Calculated properties

Q: What does LAK on r2SCAN geometries give for an O atom (bonded to 1 In, 1 Ga and 1 Zn; 4.00 Å from the defect) at an O vacancy (charge 0; the missing O was bonded to 2 In, 1 Ga and 1 Zn; nearest metals In at 1.8 Å, Zn at 1.9 Å, Ga at 2.2 Å, In at 2.7 Å and Zn at 3.2 Å) in amorphous InGaZnO4 (remark: such values missed their lab check; a learned potential made the glass)?
A: The quadrupole coupling C_Q of ¹⁷O is 3.98 MHz.